| formula | space group | system | functional | remark | result |
|---|---|---|---|---|---|
| hydroxylated m-HfO2(001), 7.6 bridging OH groups per nm² | - | ordered monolayer of the aminosilane C8H21NSi (O-H* + R-SiMe2(NMe2) → O-SiMe2R* + HNMe2, R = butyl), areal density 2.53 nm⁻², 2-molecule supercell | rev-vdW-DF2 | - | N_gauche in the tails 0 per cell; average number of bonds formed with the substrate 1 per molecule; average length of the bonds between the molecule's silicon and surface oxygen 1.69 Å |
| amorphous InZnO_x (In/Zn = 1/2) | - | O atom (neighbours Zn at 1.94 Å (which has 4 O), Zn at 2.03 Å (3 O), In at 2.11 Å (5 O), Zn at 2.22 Å (5 O); 3.25 Å from the defect) at an O vacancy (charge 0; the missing O was bonded to 3 In and 2 Zn; nearest metals Zn at 1.6 Å, In at 1.9 Å, In at 2.4 Å, Zn at 2.4 Å and In at 2.7 Å) | HSE06 on r2SCAN geometries | such values missed their lab check; a learned potential made the glass; includes a lasting rearrangement of the glass | ¹⁷O quadrupolar coupling constant C_Q -2.54 MHz; quadrupolar asymmetry 0.79 |
| (101) surface of α-cristobalite SiO2 with 4.9 Q³ silanols/nm² | - | band of the antisymmetric Ru-C stretch of CH bonded to two C and Ru (mixed with the skeletal bend at CH bonded to two C and Ru; one mode per cell) at the reacting site before the step O-Ru(C5H5)* + HCOOH → O-Ru(O2CH)* + CpH (earlier: RuCp2 binds at O-H and loses Cp as CpH), lateral cell size 1.6 nm² | GGA-PBEsol | not checked against measurements; rough, from few k-points | integrated IR absorption intensity per cell, summed over both in-plane polarisations 4.8 km/mol |
| α-Al2O3(0001) originally bare, then O → 2 Cl substitution at 2.9 per nm² | - | recoil ejection of Cl from the surface, Cl atom 0.24 Å below the topmost atom, with 2 Cl-Al bonds to the surface, 7.816 eV recoil along the outward surface normal, 1.37 nm² cell, 0 K, single trajectory | r2SCAN molecular dynamics | the fragment may still share charge with the slab where its flight was stopped | attractive force drawing Cl back to the surface after 8.36 fs 2.91 eV/Å; attractive force drawing Cl back to the surface after 17.72 fs 2.84 eV/Å; attractive force drawing Cl back to the surface after 26.6 fs 2.29 eV/Å; attractive force drawing Cl back to the surface after 38.8 fs 1.62 eV/Å; attractive force drawing Cl back to the surface after 52.81 fs 0.93 eV/Å; attractive force drawing Cl back to the surface after 65.7 fs 0.63 eV/Å |
| wurtzite aluminum nitride | - | aluminum-site lithium neighboring aluminum-site gallium, charge 0, spin 1, about Cs symmetry, nucleus: N with 2 Al at 1.89 Å, 1 Ga at 1.93 Å and 1 Li at 2.27 Å, 3.46 Å from the atom with the most spin | HSE | - | smallest-magnitude principal value of the ¹⁴N hyperfine tensor -5.38 MHz; nitrogen-14 hyperfine interaction tensor eigenvalue with the middle absolute value -6.12 MHz; ¹⁴N HFC tensor principal value of greatest magnitude 45.4 MHz; core-polarization correction to the ¹⁴N Fermi-contact hyperfine coupling -17.1 MHz |
| CH2CHCHCH2 on the mixed hafnium/nitrogen-terminated HfN (100) surface | - | - | detailed balance with unit sticking on rev-vdW-DF2 | this method missed its lab check on binding energies | log10 of the desorption rate constant in s⁻¹ at 200 °C -7.3; log10 of the desorption rate constant in s⁻¹ at 300 °C -2.9; log10 of the desorption rate constant in s⁻¹ at 400 °C 0.1 |
| tungstenite (tungsten disulfide) | P63/mmc | tungsten-site tantalum neighboring sulfur-site nitrogen, 2H structure, lattice parameters fixed at measured values, net charge 0 | r²SCAN | such values missed their lab check, which had only other elements | initial-state chemical shift of the W 4f binding energy with respect to the defect-free host, averaged over 2 atoms located 2.4 Å from the center of the defect -0.12 eV; initial-state ΔBE(S 2p) vs. defect-free crystal (single atom at r = 2.4 Å from defect center) -0.56 eV; initial-state chemical shift of the S 2p binding energy with respect to the defect-free host, averaged over 2 atoms located 2.7 Å from the center of the defect -0.35 eV; initial-state chemical shift of the S 2p binding energy with respect to the defect-free host, averaged over 2 atoms located 3.2 Å from the center of the defect -0.39 eV; initial-state chemical shift of the W 4f binding energy with respect to the defect-free host, averaged over 2 atoms located 3.4 Å from the center of the defect -0.15 eV; initial-state chemical shift of the S 2p binding energy with respect to the defect-free host, averaged over 2 atoms located 3.4 Å from the center of the defect -0.15 eV |
| OH-terminated β-Ga2O3(010) with 5.8 terminal and 5.8 bridging hydroxyls per nm² | - | C atom (in C2H6Al; bonded to 3 H and Al; C-Al 1.99 Å) of the adsorbed product of the step O-H* + AlMe3 → O-AlMe2* + CH4, adsorbed at an areal density of 0.73/nm² | PBEsol ΔSCF on r2SCAN+rVV10 geometries | not checked against measurements; the product may have lower forms | C 1s core-electron binding energy shift (ΔCEBE) relative to C attached to 3 H and Al in an isolated Al(CH3)3 molecule -1.60 eV |